Calculated properties

Ge(100)-(2×1), with one H on each dimer atom, reaction Ge-H* + SiH3Cl → Ge-SiH3* + HCl, 1.28 nm² cell
functional: rev-vdW-DF2//r2SCAN+rVV10
remark: r2SCAN+rVV10 missed its lab check on barriers
reaction barrier from the adsorbed state: 1.55 eV
apparent activation energy relative to the separated reactants: 1.30 eV

(0001) surface of ruthenium with all fcc hollow sites occupied by hydrogen atoms, reaction MoCl5 → MoCl4* + Cl*, 1.01 nm² cell, gas at 10 Pa
functional: transition-state theory on rev-vdW-DF2//r2SCAN+rVV10
remark: this method missed its lab check on sticking probabilities; another reaction may be faster; crowded by its periodic images; the adsorbed molecule is an ion
Ea(from adsorbed state, 250 °C) in the Arrhenius rate law: 0.41 eV
log10 of the first-order rate constant for reaction of the adsorbed species, in s⁻¹, at 250 °C: 7.8
base-10 logarithm of the per-site forward rate in s⁻¹ at 250 °C, assuming no reverse reaction: 0.1

noncrystalline SiO₂ surface with 4.1 OH per 100 Å², etch step (*O)SiCl3 + HCl(g) + H2O(g) → *OH + H2O(g) + SiCl4(g) (HCl breaking the last Si-O back bond, with H2O as the proton's relay; once the site has reacted with 2 HCl), at the Si that starts bonded to O at 1.61, Cl at 2.01, Cl at 2.03 and Cl at 2.04 Å, whose 1.61 Å bond breaks, 1.45 nm² cell
functional: rev-vdW-DF2//r2SCAN+rVV10
remark: r2SCAN+rVV10 missed its lab check on barriers; one patch of a glass that a learned potential made; one site of one small amorphous model; the surface is metastable, as it has a lower form
ETS (relative to separated reactants): 0.13 eV
ΔE‡_rev (adsorbed products → TS): 0.50 eV

the first transition state in the aqueous cleavage of the Si-O bond of Si(OH)3-OSi(OH)3 (a cluster model of SiO2) by HCl, 3 further explicit waters, etchant at 1 mol/L, its parts already together, associative path; at this point: Si-Cl forms and 2 H transfers
functional: B3LYP-D4/C-PCM
Si(central)–O(leaving) bond length: 1.793 Å
magnitude of the imaginary frequency ν‡: 308 cm-1
Si···Cl distance for the bond being formed: 2.424 Å
attack angle relative to the bond to the leaving group: 179 degrees